| compound | space group | case | theory | remark | result |
|---|---|---|---|---|---|
| TiMoN2 | Pmm2 | neutral Mo-on-Ti antisite, 32-atom cell | DFT-r2SCAN | - | mean outward NN displacement Δr around the defect -0.001 Å; maximum change in position of a host atom 0.019 Å |
| ordered Hf0.5Zr0.5N | C2/m, No. 12 | carbon-on-nitrogen substitution (next to 2 Hf and 4 Zr), C doping level: 12.5% | DFT-PBEsol | - | density of states N(E) averaged over approximately EF ± 0.4 eV 0.288 states/eV per atom |
| ordered Zn0.75Cd0.25Cl2 | R-3m, No. 166 | neutral cadmium antisite on the zinc site, 24-atom supercell, elemental reference states | MACE-MPA-0+D3(BJ) (machine-learned potential) | - | formation energy E_f 0.02 eV |
| rock-salt CdTe | - | - | DFT-PBEsol | doubtful | density of states N(E) averaged over approximately EF ± 0.4 eV 0.374 states/eV per atom |
| rock-salt NbC(001) | - | thickness t = 9.0 Å | DFT-PBE | - | average nearest-neighbor distance 2.144 Å; film thickness measured between the outermost atomic centers 6.799 Å; minimum atomic pair distance r_min 2.049 Å |
| ordered Mg0.5Zn0.5Br2 | P2/m, No. 10 | two-dimensional crystal, 2 layers thick | PBE+D4 | - | harmonic average of the effective mass of holes over crystal directions 0.905 mₑ |
| ordered Sn0.5Ge0.25Si0.25(001) | C2/m, No. 12 | 15.0 Å thick hydrogen-passivated film | PBE+D3 | doubtful: it includes the strain energy of another functional's geometry | surface energy γ relative to the bulk crystal and gas-phase H2 0.818 J m⁻² |
| thortveitite-type Cu2P2O7(110) | - | thickness t = 10.4 Å | DFT-PBE | doubtful | density of states N(E) averaged over approximately EF ± 0.2 eV 0.545 states/eV per atom |
| BiSbSeTe2 | R3m, No. 160 | two-dimensional crystal, layer count 1 | revPBE+D3(BJ) | - | calculated Eg (direct) 1.137 eV |
| InGa2AlSb4 | Cm, No. 8 | - | HSE03 | doubtful: it includes the strain energy of another functional's geometry | energy relative to the composition-weighted average of Ga3AlSb4 and In3AlSb4 in their Cm forms 7.771 meV/atom |
| Pd3Ga7 | Im-3m, No. 229 | neutral gallium antisite on the palladium site, 40 atoms/cell | DFT (LDA) | - | density of states N(E) averaged over approximately EF ± 0.4 eV 0.220 states/eV per atom |
| AuSn4 | C2/c, No. 15 | - | DFT-r2SCAN | - | density of states N(E) averaged over approximately EF ± 0.4 eV 0.384 states/eV per atom |
| ordered MgSe0.75Te0.25 | Cm, No. 8 | - | DFT-HSE06 | - | calculated Eg (direct) 2.911 eV |
| Hf2Ni2PbSi | P-4m2, No. 115 | - | DFT-PBE | - | mean atomic volume 18.0 A^3/atom |
| ordered Al0.75Ga0.25N | Pm-3m, No. 221 | neutral nitrogen self-interstitial, 32 atoms/cell | DFT-PBEsol | - | total magnetic moment per cell 1 μB; highest spin magnetic moment among all atomic sites 0.216 μB |
| half-Heusler DyPtBi | - | - | DFT-PBEsol | - | density of states N(E) averaged over approximately EF ± 0.2 eV 2.889 states/eV per atom; average Fermi velocity 0.514 10⁵ m/s; near-EF spin polarization -93.49 %; highest spin magnetic moment among all atomic sites 4.701 μB |